Simulation summary

* In3Ag8(110) surface in C2/m, No. 12, d_slab = 11.2 Å: r2SCAN+D3(BJ)-ATM surface energy 1.1 J/m²
* Cd3Mg3S4Te2 in P3m1, No. 156, Bi-on-Te substitution (next to 1 Cd and 3 Mg), substitution level 1/8: r2SCAN meta-GGA lattice constant a 4.234 Å, lattice constant c 21.11 Å, mean distance from the doped site to its 4 nearest neighbours 2.799 Å, change in volume per atom 0.192 %
* CaPd2Sn, (001) film, about 11 Å thick (on the ordered crystal's own axes), with Cd for the outermost Ca: HSE12 work function 4.3 eV
* GaCuOS in P21/c, No. 14: HSE06 hybrid DFT volume 17 Å³ per atom
* Mo2NbTa4C7 in Cm, No. 8, Mn-on-Mo substitution (site 1 of 2), substitution level 1/6: HISS density of states within about 0.4 eV of the Fermi level 0.225 states/eV per atom, spin polarisation near the Fermi level 0.96 %, net spin moment of the cell 4.849 μB, largest spin moment on one atom 4.050 μB
* Cu3InO2(110) surface in Cmce, No. 64, d_slab = 11.4 Å: HSE06 hybrid DFT (remark: doubtful: it includes the strain energy of another functional's geometry) surface energy 0.5 J/m²
* Al2Zn4Sc3(110) surface in C2/m, No. 12, d_slab = 7.7 Å: DFT-LDA (remark: doubtful: it includes the strain energy of another functional's geometry) surface energy 1.9 J/m²
* hexagonal close-packed elemental tin(0001) surface, d_slab = 10.7 Å: LDA+SOC density of states within about 0.2 eV of the Fermi level 0.582 states/eV per atom